Computed values

Compound	Symmetry	System	Functional	Remark	Result
alpha-Al2O3	R-3c	vanadium on the Al site, charge +1, spin 1/2, about C1 symmetry, nucleus: Al with 6 O at 1.85 to 1.96 Å, 3.28 Å from the atom with the most spin	DFT-HSE06	-	N↑ − N↓ in the atom's Voronoi cell 0.003 electrons; l = 0 projected spin population in the atom's PAW sphere 0.001 electrons; integrated p spin density inside the atomic PAW sphere 0.002 electrons; Nd↑ − Nd↓ in the atom's PAW sphere 0.001 electrons
monoclinic HfO2	P21/c	defect pair of Sc on the Hf site and Y on the Hf site, charge -1, spin 1/2, about C1 symmetry, nucleus: Hf with 7 O at 2.03 to 2.22 Å, 2.22 Å from the atom with the most spin	PBEsol on HSE06 geometries	this charge is never the stable one	N↑ − N↓ in the atom's Voronoi cell -0.009 electrons
HfZrO4	Pc	defect pair of Ga on the Hf site and Y on the Zr site, polar orthorhombic phase, Hf and Zr in alternate (001) planes, charge -1, spin 1/2, about C1 symmetry, nucleus: Hf with 7 O at 2.03 to 2.28 Å, 4.58 Å from the atom with the most spin	DFT-HSE06	this charge is never the stable one	N↑ − N↓ in the atom's Voronoi cell 0.001 electrons; integrated p spin density inside the atomic PAW sphere 0.001 electrons
hexagonal La2O3	P-3m1	oxygen divacancy, charge +1, spin 1/2, on the O site with 6 La at a mean 2.73 Å and the O site with 4 La at a mean 2.39 Å, about Cs symmetry, nucleus: La with 6 O at 2.33 to 2.74 Å, 6.94 Å from the atom with the most spin	PBEsol on HSE06 geometries	-	N↑ − N↓ in the atom's Voronoi cell 0.064 electrons
diamond cubic Si	Fd-3m	Au on Si's site next to interstitial Na, charge -1, spin 1/2, about C1 symmetry, nucleus: Si with 4 Si at 2.33 to 2.36 Å, 5.94 Å from the atom with the most spin	r2SCAN on HSE06 geometries	-	N↑ − N↓ in the atom's Voronoi cell 0.029 electrons
GaAs	-	defect pair of As on the Ga site and interstitial H, charge 0, spin 1/2, about C3v symmetry, nucleus: As with 3 Ga at 2.43 Å, 4.06 Å from the atom with the most spin	r2SCAN on HSE06 geometries	this charge is never the stable one	N↑ − N↓ in the atom's Voronoi cell 0.076 electrons
3C-SiC	F-43m	Co on the Si site, 3C polytype, charge 0, spin 1/2, about Cs symmetry, nucleus: Si with 4 C at 1.86 to 1.89 Å, 3.13 Å from the atom with the most spin	PBEsol on HSE06 geometries	another electronic state than HSE06's	N↑ − N↓ in the atom's Voronoi cell 0.018 electrons
rutile SnO2	P42/mnm	Ir on the Sn site, charge +1, spin 1, about D2h symmetry, nucleus: Sn with 6 O at 2.06 to 2.07 Å, 4.77 Å from the atom with the most spin, mean of 4 alike	r2SCAN on HSE06 geometries	-	N↑ − N↓ in the atom's Voronoi cell 0.000 electrons
cubic diamond (C)	-	defect pair of a substitutional Ge atom and a native C interstitial, charge +1, spin 1/2, about C1 symmetry, nucleus: C with 4 C at 1.52 to 1.56 Å, 2.28 Å from the atom with the most spin	r2SCAN on HSE06 geometries	-	N↑ − N↓ in the atom's Voronoi cell 0.017 electrons
zinc-blende SiGe	-	Re on the Si site, an ordered alloy, charge +1, spin 1, about Td symmetry, nucleus: Ge with 3 Si at 2.41 Å and 1 Re at 2.46 Å, 2.46 Å from the atom with the most spin, mean of 4 alike	PBEsol on HSE06 geometries	another electronic state than HSE06's; not a gapped ground state in this method	N↑ − N↓ in the atom's Voronoi cell 0.006 electrons
ZrSiO4	I41/amd	La on the Zr site, charge 0, spin 1/2, about C1 symmetry, nucleus: La with 8 O at 2.32 to 2.48 Å, part of the defect, 4.87 Å from the atom with the most spin	DFT-HSE06	the defect's images may have set the spin's place	N↑ − N↓ in the atom's Voronoi cell 0.004 electrons; integrated p spin density inside the atomic PAW sphere 0.003 electrons
cubic Y2O3	Ia-3	defect pair of N on the O site and N on the O site, charge -1, spin 1/2, about C2 symmetry, nucleus: Y with 1 N at 2.29 Å and 5 O at 2.29 to 2.34 Å, 2.29 Å from the atom with the most spin, mean of 2 alike	DFT-HSE06	this charge is never the stable one	N↑ − N↓ in the atom's Voronoi cell -0.003 electrons; l = 0 projected spin population in the atom's PAW sphere -0.001 electrons; integrated p spin density inside the atomic PAW sphere -0.002 electrons; Nd↑ − Nd↓ in the atom's PAW sphere -0.003 electrons; f-projected spin magnetization within the atom's PAW sphere 0.001 electrons
GaP	-	W on the Ga site, charge +1, spin 1, about Td symmetry, nucleus: W with 4 P at 2.36 Å, part of the defect and with the most spin	DD-PBE0 on HSE06 geometries	-	N↑ − N↓ in the atom's Voronoi cell 1.393 electrons
cubic In2O3	-	Tc on the In site, charge +2, spin 1, on the In site with 6 O at a mean 2.19 Å, about C2 symmetry, nucleus: Tc with 6 O at 1.90 to 2.13 Å, part of the defect and with the most spin	r2SCAN on HSE06 geometries	-	N↑ − N↓ in the atom's Voronoi cell 1.520 electrons
HfSiO4	I41/amd	Al on Si's site next to Si on Hf's site, charge 0, spin 1/2, about C1 symmetry, nucleus: Si with 6 O at 1.78 to 1.93 Å and 1 Si at 2.62 Å, part of the defect, 1.78 Å from the atom with the most spin	DFT-HSE06	a lower, rearranged state exists	N↑ − N↓ in the atom's Voronoi cell -0.008 electrons; l = 0 projected spin population in the atom's PAW sphere -0.002 electrons; integrated p spin density inside the atomic PAW sphere -0.005 electrons; Nd↑ − Nd↓ in the atom's PAW sphere -0.001 electrons
ZnO	-	defect pair of Ag on the Zn site and interstitial Li, charge +1, spin 1/2, about Cs symmetry, nucleus: Ag with 4 O at 2.03 to 2.38 Å and 1 Li at 2.60 Å, part of the defect and with the most spin	r2SCAN on HSE06 geometries	-	N↑ − N↓ in the atom's Voronoi cell 0.325 electrons
MgO	-	defect pair of Sc on the Mg site and interstitial H, charge +1, spin 1/2, about C3v symmetry, nucleus: Sc with 1 H at 1.93 Å and 6 O at 2.11 to 2.13 Å, part of the defect, 1.93 Å from the atom with the most spin	PBEsol on HSE06 geometries	this charge is never the stable one	N↑ − N↓ in the atom's Voronoi cell 0.066 electrons
monoclinic Ga2O3	-	defect pair of Fe on the Ga site and Li on the Ga site, charge -2, spin 5/2, on the Ga site with 6 O at a mean 2.00 Å and the Ga site with 6 O at a mean 2.00 Å, about C1 symmetry, nucleus: Fe with 6 O at 1.86 to 2.24 Å, part of the defect and with the most spin	DD-PBE0 on HSE06 geometries	-	N↑ − N↓ in the atom's Voronoi cell 4.290 electrons
α-quartz SiO2	P3221	defect pair of S on the O site and Sn on the Si site, charge -1, spin 1/2, about C1 symmetry, nucleus: Si with 4 O at 1.57 to 1.63 Å, 3.37 Å from the atom with the most spin	DFT-HSE06	-	N↑ − N↓ in the atom's Voronoi cell 0.002 electrons; l = 0 projected spin population in the atom's PAW sphere 0.001 electrons; integrated p spin density inside the atomic PAW sphere 0.001 electrons
rutile TiO2	P42/mnm	defect pair of Ga on the Ti site and a vacancy on the O sublattice, charge 0, spin 1/2, about C1 symmetry, nucleus: Ti with 6 O at 1.86 to 2.03 Å, 2.83 Å from the atom with the most spin	DFT-HSE06	the defect's images may have set the spin's place	N↑ − N↓ in the atom's Voronoi cell 0.081 electrons; l = 0 projected spin population in the atom's PAW sphere 0.001 electrons; Nd↑ − Nd↓ in the atom's PAW sphere 0.081 electrons
m-ZrO2	-	Rh on the Zr site, charge -2, spin 1/2, about C1 symmetry, nucleus: Rh with 5 O at 2.02 to 2.19 Å, part of the defect and with the most spin	PBEsol on HSE06 geometries	this charge is never the stable one	N↑ − N↓ in the atom's Voronoi cell 0.743 electrons
AlN	-	defect pair of Ge on the Al site and a vacancy on the N sublattice, charge -3, spin 1/2, about Cs symmetry, nucleus: Al with 4 N at 1.83 to 2.02 Å, 2.77 Å from the atom with the most spin	PBEsol on HSE06 geometries	-	N↑ − N↓ in the atom's Voronoi cell 0.001 electrons
Si2N2O	Cmc21	C on N's site next to N on O's site, charge +1, spin 1/2, about C1 symmetry, nucleus: Si with 1 O at 1.64 Å, 2 N at 1.70 to 1.71 Å and 1 C at 2.02 Å, 3.15 Å from the atom with the most spin	DFT-HSE06	-	N↑ − N↓ in the atom's Voronoi cell 0.056 electrons; l = 0 projected spin population in the atom's PAW sphere 0.008 electrons; integrated p spin density inside the atomic PAW sphere 0.025 electrons; Nd↑ − Nd↓ in the atom's PAW sphere 0.009 electrons